Simulation summary

At the r2SCAN level, AuCoV6 in Pm-3 shows an absorption of a small sphere in water (400 to 700 nm) of 11 μm²/μm³ and an absorption of a small sphere in water (700 to 1350 nm) of 2.7 μm²/μm³.